SrRuO$_{4}$ (strontium ruthenium oxide) (I4$_{1}$/a), (001) facet by DFT-r2SCAN => surface energy γ 0.44 J m⁻²
Y$_{3}$CuSn$_{2}$ intermetallic (Pnma), (013) facet by r²SCAN+rVV10 => surface energy γ 1.18 J m⁻²